Computed values

HgC3N2H6Cl2 (Fddd) by r2SCAN+rVV10 -> formation energy from the elements -0.25 eV/atom
Ba₈Sr₂Au₃IrO₁₆ (Pmm2) by DFT-r2SCAN -> formation energy from the elements -2.13 eV/atom
Mg₃₁TlGe₁₆ (I4̄3m) by DFT-r2SCAN -> formation energy from the elements -0.32 eV/atom
Ti(CO₃)₂ (titanium(IV) carbonate) (Pa3̄) by r2SCAN+rVV10 -> formation energy from the elements -2.01 eV/atom
La₄Bi₂Te (I4̄2d) by DFT-r2SCAN -> formation energy from the elements -1.25 eV/atom
Bi₂GaSe₄ (R3̄m) by r2SCAN+rVV10 -> formation energy from the elements -0.38 eV/atom
MoAl (P4/nmm) by DFT-r2SCAN -> formation energy from the elements -0.25 eV/atom
Cu₂TcCl₆ (R3̄) by r2SCAN+rVV10 -> formation energy from the elements -0.89 eV/atom
Ga8Al7BiAs8P8 (P1) by r2SCANh -> formation energy from the elements -0.49 eV/atom
Mg₃Ag₂ (R3̄m) by DFT-r2SCAN -> formation energy from the elements -0.17 eV/atom
Zr₂AuSb₃ (P4̄m2) by r2SCAN+rVV10 -> formation energy from the elements -0.63 eV/atom
HgSnAs2 (P-4m2) by r2SCAN+rVV10 -> formation energy from the elements -0.01 eV/atom
FeAlSi (I4mm) by DFT-r2SCAN -> formation energy from the elements -0.23 eV/atom
ThZn₁₁ (I4₁/amd) by DFT-r2SCAN -> formation energy from the elements -0.22 eV/atom
Rh₂NbAl (Fm3̄m) by DFT-r2SCAN -> formation energy from the elements -0.70 eV/atom
SnI₄ (tin(IV) iodide) (P2₁/c) by r2SCAN+rVV10 -> formation energy from the elements -0.40 eV/atom; vs expt.: SnI4 (Pa-3): formation enthalpy = -215.3 kJ/mol (298.15 K)